Computed values

Sn5SiO3 in No. 4, gap: HSE06, wavelength: 365, period: 100, width: 30, height: 150; PBEsol, with independent particles; optical constant n of the film at a wavelength of 365 nm 2.46; thin-film extinction coefficient (k) at λ = 365 nm 2.74
Cd2SbAs3 in No. 5, gap: G0W0, wavelength: 365, period: 100, width: 30, height: 150; r2SCAN+rVV10 with the gap of G0W0@r2SCAN, with independent particles; optical constant n of the film at a wavelength of 365 nm 3.62; thin-film extinction coefficient (k) at λ = 365 nm 3.05
Bi2SnS4 in No. 62, gap: G0W0, wavelength: 365, period: 100, width: 30, height: 150; r2SCAN with the gap of G0W0@r2SCAN, with independent particles; optical constant n of the film at a wavelength of 365 nm 4.16; thin-film extinction coefficient (k) at λ = 365 nm 2.34
TiTaRe2 in No. 225, gap: HSE06, wavelength: 365, period: 100, width: 30, height: 150; PBEsol, with independent particles; optical constant n of the film at a wavelength of 365 nm 4.20; thin-film extinction coefficient (k) at λ = 365 nm 3.25
ScTaIr2Sb2 in No. 122, gap: G0W0, wavelength: 365, period: 100, width: 30, height: 150; r2SCAN with the gap of G0W0@r2SCAN, with independent particles; optical constant n of the film at a wavelength of 365 nm 4.19; thin-film extinction coefficient (k) at λ = 365 nm 2.96
TiOSe in No. 198, gap: G0W0, wavelength: 365, period: 100, width: 30, height: 150; r2SCAN+U with the gap of G0W0@r2SCAN, with independent particles; optical constant n of the film at a wavelength of 365 nm 4.06; thin-film extinction coefficient (k) at λ = 365 nm 1.98
SrOs3RhB4 in No. 7, gap: HSE06, wavelength: 365, period: 100, width: 30, height: 150; r2SCAN, with independent particles; optical constant n of the film at a wavelength of 365 nm 3.24; thin-film extinction coefficient (k) at λ = 365 nm 2.44
ScHf4Ir3Pt2Sn2Bi2Te in Imm2, gap: HSE06, wavelength: 365, period: 100, width: 30, height: 135; r2SCAN with the gap of HSE06, with independent particles; optical constant n of the film at a wavelength of 365 nm 4.05; thin-film extinction coefficient (k) at λ = 365 nm 2.51
Ca3LaSn4 in No. 25, gap: HSE06, wavelength: 365, period: 100, width: 30, height: 150; r2SCAN, with independent particles; optical constant n of the film at a wavelength of 365 nm 2.30; thin-film extinction coefficient (k) at λ = 365 nm 2.61
Hf3Ti2Si3B in No. 193, gap: HSE06, wavelength: 365, period: 100, width: 30, height: 150; r2SCAN, with independent particles; optical constant n of the film at a wavelength of 365 nm 2.85; thin-film extinction coefficient (k) at λ = 365 nm 2.45
Pb3Se2S in No. 164, gap: G0W0, wavelength: 365, period: 100, width: 30, height: 150; r2SCAN+rVV10 with the gap of G0W0@r2SCAN, with independent particles; optical constant n of the film at a wavelength of 365 nm 4.40; thin-film extinction coefficient (k) at λ = 365 nm 4.09
MnB4 in P21/c, gap: HSE06, wavelength: 365, period: 100, width: 30, height: 150; r2SCAN, with independent particles; optical constant n of the film at a wavelength of 365 nm 3.40; thin-film extinction coefficient (k) at λ = 365 nm 2.43
InGaSb2 in I-42d, gap: own, wavelength: 365, period: 100, width: 30, height: 150; r2SCAN+rVV10, with independent particles; optical constant n of the film at a wavelength of 365 nm 4.04; thin-film extinction coefficient (k) at λ = 365 nm 2.34
ZrRuRhAl in No. 216, gap: HSE06, wavelength: 365, period: 100, width: 28, height: 150; r2SCAN, with independent particles; optical constant n of the film at a wavelength of 365 nm 4.03; thin-film extinction coefficient (k) at λ = 365 nm 2.50
Mg36Bi12N11 in P4/mmm, gap: HSE06, wavelength: 365, period: 100, width: 30, height: 150; r2SCAN, with independent particles; optical constant n of the film at a wavelength of 365 nm 3.72; thin-film extinction coefficient (k) at λ = 365 nm 2.47
half-Heusler HfCoBi in No. 216, gap: own, wavelength: 365, period: 100, width: 30, height: 150; r2SCAN+rVV10, with independent particles; optical constant n of the film at a wavelength of 365 nm 3.75; thin-film extinction coefficient (k) at λ = 365 nm 3.16